Simulation summary

With HSE06, we obtain for an O vacancy with added N near the interface of nitrided SiO2 on the polar faces of 4H-SiC (0.9 Å into the amorphous SiO2 from interface 1, the Si face, (0001), of 4H-SiC against nitrided SiO2) (remark: one site in one model; not checked against measurements) a binding energy (positive if bound) relative to a free N atom (charge 0 before and after) of 5.04 eV, a binding energy (positive if bound) relative to a free N atom (Fermi level at mid-gap of 4H-SiC) of 5.26 eV and a binding energy (positive if bound) relative to a free N atom (Fermi level at the CBM of 4H-SiC) of 6.82 eV.